Calculated properties

gallium nitride, nearest-neighbor Mn_Ga–H_i pair, charge +1, spin 2, about Cs symmetry, nucleus: Ga with 4 N at 1.94 to 1.97 Å, 3.34 Å from the atom with the most spin, mean of 2 alike by r²SCAN on HSE06 geometries (remark: the isotropic part lacks core polarization; in a test radical the isotropic part was over 25% off the all-electron value) => isotropic hyperfine parameter a(⁶⁹Ga) 25.8 MHz, dipolar hyperfine coupling T(⁶⁹Ga) (A∥ = A_iso + 2T) 1.29 MHz
β-gallium oxide, nearest-neighbor Li_Ga–Li_i pair, charge 0, spin 1/2, on the Ga site with 4 O at a mean 1.84 Å, about C1 symmetry, nucleus: Ga with 4 O at 1.82 to 1.87 Å, 3.26 Å from the atom with the most spin by PBEsol on HSE06 geometries (remark: a lower, rearranged state exists; the isotropic part lacks core polarization) => isotropic hyperfine parameter a(⁶⁹Ga) -22.2 MHz, dipolar hyperfine coupling T(⁶⁹Ga) (A∥ = A_iso + 2T) 0.67 MHz